First-principles data

We ran rSCAN on the monoclinic GaAlO3 (100) surface (space group C2/m) (film thickness 11.7 Å) (remark: doubtful: it includes the strain energy of another functional's geometry) and found that its surface energy is 0.8 J/m2. We ran DFT (PBEsol) on the CoPd (11-20) surface (space group P-6m2) (film thickness 7.9 Å) and found that its surface energy is 2.1 J/m2.